Crystal & Symmetry & Theory & Remark & net spin moment [μB per atom] \\
\hline
monoclinic SbBr$_2$Cl & Cc & PBE+D3 & - & 0.00 \\
Pt3ZnGa8 & Pm-3m & DFT (PBEsol) & - & 0.00 \\
rhombohedral ZnTe (zinc telluride) & R3m & DFT (r2SCAN) & - & 0.00 \\
orthorhombic CaPa$_2$N$_4$ (calcium protactinium nitride) & Pnma & DFT (r2SCAN) & - & 0.00 \\
rhombohedral In$_4$HgP$_4$S & R3m & r2SCAN+rVV10 & - & 0.00 \\
hexagonal Zr$_6$ReSb$_2$ (zirconium rhenium antimonide) & P$\bar{6}$2m & DFT (r2SCAN) & the magnetic order is undecided & 0.07 \\
monoclinic Na$_2$CoScO$_4$ (sodium cobalt scandium oxide) & P2/m & r2SCAN+rVV10 & - & 0.00 \\
cubic TaK$_2$SbO$_6$ & P23 & DFT (r2SCAN) & - & 0.00 \\
monoclinic MgWO$_4$ (magnesium tungsten oxide) & C2/m & r2SCAN+rVV10 & - & 0.00 \\
half-Heusler CoNbSb & - & DFT (r2SCAN) & - & 0.33 \\
hexagonal CdOHBr & P6$_3$mc & DFT (r2SCAN) & - & 0.00 \\
cubic intermetallic CaMgIn$_2$ & Fm$\bar{3}$m & hybrid DFT (HSE06) & - & 0.00 \\
monoclinic K$_2$Ti$_4$O$_9$ (potassium titanium oxide) & C2/m & r2SCAN+rVV10 & - & 0.00 \\
cubic NaPF$_6$ & Fm$\bar{3}$m & r2SCAN+rVV10 & - & 0.00 \\
Sc2GeS & I41/amd & DFT (r2SCAN) & - & 0.00 \\
monoclinic SrNbVO$_6$ (strontium niobium vanadium oxide) & Cm & DFT (r2SCAN) & - & 0.00 \\
orthorhombic Ba$_3$P$_4$ (barium phosphide) & Fdd2 & r2SCAN+rVV10 & - & 0.00 \\
RbTaOCl4 & P4 & DFT (PBEsol) & - & 0.00 \\
cubic KNa$_2$AlF$_6$ (potassium sodium aluminum fluoride) & Fm$\bar{3}$m & r2SCAN+rVV10 & - & 0.00 \\
2H-WSe$_2$ & - & r2SCAN+D4 & - & 0.00 \\
B1 CaSe & - & hybrid DFT (HSE06) & - & 0.00 \\
tetragonal K$_2$PdCl$_4$ (potassium palladium chloride) & P4/mmm & r2SCAN+rVV10 & - & 0.00 \\
BiNaF4 & P4/mmm, No. 123 & DFT (r2SCAN) & - & 0.00 \\
orthorhombic Cs$_2$GeSbAs & Ima2 & r2SCAN+rVV10 & - & 0.00 \\
tetragonal Mn$_2$Ba$_2$SbPF$_2$ & P4mm & DFT (r2SCAN) & - & 0.00 \\
orthorhombic In$_2$BF$_5$ & Pnnm & DFT (r2SCAN) & - & 0.00 \\
rhombohedral ZnOHF & R3m & r2SCAN+rVV10 & - & 0.00 \\
ScNi4Au & F-43m & DFT (r2SCAN) & the magnetic order is undecided & 0.20 \\
cubic intermetallic Li$_2$IrSn & F$\bar{4}$3m & DFT (PBEsol) & - & 0.00 \\
hexagonal intermetallic Rh$_4$Be$_7$ & P$\bar{6}$m2 & DFT (r2SCAN) & - & 0.00 \\
monoclinic Ti$_5$Ca$_6$GeO$_{18}$ & P2$_1$ & DFT (r2SCAN) & - & 0.00 \\
wolframite-type TaGaO$_4$ & P2/c & DFT (r2SCAN) & - & 0.00 \\